K4PtNiH4 in #123 was studied in DFT-PBEsol, where its modulus of rigidity (Hill average) equals 10.77 GPa, its VRH Young's modulus equals 27.25 GPa, its elastic stiffness constant C11 equals 34.45 GPa, its elastic stiffness constant C12 equals 17.12 GPa, its elastic stiffness constant C13 equals 7.91 GPa and its elastic stiffness constant C33 equals 39.35 GPa.
Within PET-OMAD-S (machine-learned potential), Sr2HfGeO6 in #225 (at p = 5 GPa) is found to have a modulus of rigidity (Hill average) of 113.2 GPa, a VRH Young's modulus of 285.3 GPa, an elastic stiffness constant C11 of 365.8 GPa, an elastic stiffness constant C12 of 114.9 GPa and an elastic stiffness constant C44 of 105.7 GPa.
Within DFT-PBE, KLaZr2O6 in P4/mmm is found to have a modulus of rigidity (Hill average) of 82.76 GPa, a VRH Young's modulus of 210.8 GPa, an elastic stiffness constant C11 of 285.2 GPa, an elastic stiffness constant C12 of 68.00 GPa and an elastic stiffness constant C13 of 93.81 GPa.
K2PtH6 in Fm-3m was studied in MACE-MPA-0 (machine-learned potential), where its modulus of rigidity (Hill average) equals 9.28 GPa, its VRH Young's modulus equals 24.50 GPa, its elastic stiffness constant C11 equals 36.94 GPa, its elastic stiffness constant C12 equals 15.46 GPa, its elastic stiffness constant C44 equals 8.42 GPa and its ν_VRH equals 0.320.